First-principles data

YTaMoW3 (space group R3m) by r2SCAN → density of states within about 0.4 eV of the Fermi energy 0.448 states/eV per atom
fluorite-type CoSi2, Al_Si center, 1 in 16 by PBEsol → density of states within about 0.4 eV of the Fermi energy 0.397 states/eV per atom
Mo3W4 (space group #139), v_W[0] center (next to 4 Mo and 4 W), 35-atom cell by r2SCAN → density of states within about 0.4 eV of the Fermi energy 0.518 states/eV per atom
ZrTi2N3 (space group P-3m1) by revPBE → density of states within about 0.4 eV of the Fermi energy 0.385 states/eV per atom
AuHg2P2Pt9 (space group #8), far pair by MS2 → density of states within about 0.4 eV of the Fermi energy 0.354 states/eV per atom
AgGa2Hf (space group #123), Hf_Ag[0] center, 32-atom cell by r²SCAN+rVV10 → density of states within about 0.4 eV of the Fermi energy 0.352 states/eV per atom
rocksalt CSi by PBEsol (remark: doubtful) → density of states within about 0.4 eV of the Fermi energy 0.119 states/eV per atom
NiPd3 (space group #221) by PBEsol → density of states within about 0.4 eV of the Fermi energy 1.542 states/eV per atom, spin polarization near the Fermi level -39.19 %, VRH shear modulus G 68.92 GPa, Young's modulus E in the Hill approximation 185.8 GPa, highest Γ-point phonon frequency of the simulation cell 240.8 cm^-1, largest atomic spin magnetic moment 0.765 μ_B